Calculated properties

[GGA-PBEsol] perovskite cell of 8 SrTiO₃ units with 2 of its strontium atoms replaced by lead, single quasi-random supercell, zero stress (remark: not checked against measurements): E_form from 0.75 perovskite-type SrTiO₃ and 0.25 perovskite-type PbTiO₃ = 14.0 meV per formula unit